Calculated properties

PBE+D3(BJ) gives hexagonal MoSeTe in P6_3mc ((0001) plane strained biaxially by -0.8%) a strain along the (0001) plane normal of 0.341 %.
r2SCAN meta-GGA gives rhombohedral YTaAg2Cu8 intermetallic in R3m ((0001) plane strained biaxially by -2%) a strain along the (0001) plane normal of 1.750 %.
GGA-PBEsol gives hexagonal indium manganese oxide (InMnO3) in P6_3/mmc ((0001) plane strained biaxially by -1.6%) (remark: not the ground state) a strain along the (0001) plane normal of 1.448 %.
GGA-PBE predicts that rhombohedral iron cobalt sulfide (FeCo3S8) in R-3 ((0001) plane strained biaxially by -2%) has a strain along the (0001) plane normal of 1.425 %.